First-principles data

silicon grown at 1000 °C under a hydrogen partial pressure of 10^−3 bar with indium and tin concentrations of 10^17.5 and 10^20 cm⁻³ respectively by VASP (PBEsol with hybrid band edges) (remark: in holes, at the solubility limit) -> log₁₀ of the upper limit on doping in cm⁻³ 16.68
germanium grown at 900 °C with gallium and tin doping concentrations of 10^20.45 and 10^20.7 cm⁻³ by HSE (25% exact exchange in Si, 33% in Ge) defect energies in mass action (remark: in holes, at the solubility limit) -> log₁₀ of the upper limit on doping in cm⁻³ 20.72
zinc-doped GaSb with a dopant concentration of 10^20.03 cm⁻³, annealed at 400 °C after growth at 400 °C, an anion share of 0.85 and a hydrogen partial pressure of 10^−3 bar by HSE (33% exact exchange) defect energies in mass action (remark: in holes, at the solubility limit) -> log₁₀ of the upper limit on doping in cm⁻³ 20.28
magnesium-doped CuAlO2 with a dopant concentration of 10^20.6 cm⁻³, annealed at 600 °C after growth at 1070 °C, an anion share of 0.7, a copper share of 1 and a hydrogen partial pressure of 10^0 bar by HSE06 defect energies in mass-action equilibrium (remark: hydrogen from H2 or its compound with the anion, whichever gives it the lower chemical potential; in holes, at the solubility limit) -> log₁₀ of the upper limit on doping in cm⁻³ 17.87
Ge, doped with 10^20.11 cm⁻³ Ga, grown at 800 °C by our DFT code (r2SCAN) (remark: in holes, at the solubility limit) -> log₁₀ of the upper limit on doping in cm⁻³ 20.88
GaAs–GaP mixed crystal with 40% GaP and Zn impurities at a density of 10^17.9 cm⁻³ (growth conditions: 1000 °C, anion share 0.7) by VASP (PBEsol with hybrid band edges) (remark: in holes, at the solubility limit) -> log₁₀ of the upper limit on doping in cm⁻³ 19.71
sodium-doped SnO with a dopant concentration of 10^19.55 cm⁻³, grown at 550 °C and anion share 1 by VASP (PBEsol) (remark: in holes, at the solubility limit) -> log₁₀ of the upper limit on doping in cm⁻³ 19.46
sodium-doped SnS with a dopant concentration of 10^19.5 cm⁻³, grown at 700 °C and anion share 0.85 by VASP (PBEsol with hybrid band edges) (remark: in holes, at the solubility limit) -> log₁₀ of the upper limit on doping in cm⁻³ 20.52
MoS2, doped with 10^19 cm⁻³ Nb, grown at 475 °C with anion share 0.1 by VASP (PBEsol with hybrid band edges) (remark: in holes, at the solubility limit) -> log₁₀ of the upper limit on doping in cm⁻³ 17.67
niobium-doped WSe2 with a dopant concentration of 10^20.35 cm⁻³, annealed at 675 °C after growth at 800 °C, an anion share of 0.6 and a hydrogen partial pressure of 10^−4 bar by VASP (PBEsol with hybrid band edges) (remark: in holes, at the solubility limit) -> log₁₀ of the upper limit on doping in cm⁻³ 20.59
silicon-doped GaSb with a dopant concentration of 10^18.1 cm⁻³, grown at 520 °C and anion share 0 by our DFT code (r2SCAN) (remark: in holes, at the solubility limit) -> log₁₀ of the upper limit on doping in cm⁻³ 20.34
WS2, doped with 10^20 cm⁻³ Ta, grown at 900 °C with anion share 0.6 by HSE06 defect energies with mass action (remark: in holes, at the solubility limit) -> log₁₀ of the upper limit on doping in cm⁻³ 20.60
diamond (C) containing 10^19.65 B atoms/cm³ after growth at 1700 °C by VASP (PBEsol with hybrid band edges) (remark: in holes, at the solubility limit) -> log₁₀ of the upper limit on doping in cm⁻³ 17.76
GaAs, doped with 10^20.55 cm⁻³ Zn, grown at 900 °C with anion share 0.7 by HSE (33% exact exchange) defect energies in mass action (remark: in holes, at the solubility limit) -> log₁₀ of the upper limit on doping in cm⁻³ 20.21
beryllium-doped BAs with a dopant concentration of 10^18.45 cm⁻³, grown at 900 °C and anion share 1 by VASP (PBEsol with hybrid band edges) (remark: in holes, at the solubility limit) -> log₁₀ of the upper limit on doping in cm⁻³ 19.22
GaP incorporating 32% GaAs and 10^19.3 beryllium atoms per cm³, grown at 1000 °C with anion share 0.5 under a hydrogen pressure of 10^−1 bar and subsequently heat-treated at 550 °C by our DFT code (r2SCAN) (remark: in holes, at the solubility limit) -> log₁₀ of the upper limit on doping in cm⁻³ 20.48